According to vdW-DF, Ca3Pd2Au in P4/mmm, #123 has a density of states within about 0.2 eV of the Fermi level of 0.396 states/eV per atom.
According to DFT-PBEsol, Pt3Li2 in P-3m1, #164 has a density of states within about 0.2 eV of the Fermi level of 0.433 states/eV per atom, a shear modulus (Hill average) of 64.52 GPa, a Young's modulus (Hill average) of 169.5 GPa, an elastic constant C11 of 387.9 GPa, an elastic constant C12 of 132.5 GPa and an elastic constant C13 of 57.21 GPa.